- monoclinic HfO2 (space group P21/c, no. 14), La_Hf–H_i, spin magnetic moments of 1 and 0 μB in charge states -1 and -2, respectively, metastable in charge state -1: HISS (remark: one charge is never the lowest (negative U); the host also self-traps holes; such values missed their lab check) vertical optical emission energy, defect to valence band, charge -2 before capture 1.30 eV, vertical absorption energy for exciting a valence band electron to the defect at charge -1 5.31 eV